Calculated properties

At the r²SCAN level, Ag$_3$Au$_4$Sn$_2$ [P$\bar{1}$] shows an electron occupation of the 5p subshell per tin atom of 3.0 and an occupied Sn 5p band centre relative to E$_F$ of -3.96 eV.
At the r²SCAN level, Ca$_2$Pd$_3$PtAs$_4$ [P$\bar{4}$m2] shows an electron occupation of the 4p subshell per arsenic atom of 3.8 and an occupied As 4p band centre relative to E$_F$ of -3.93 eV.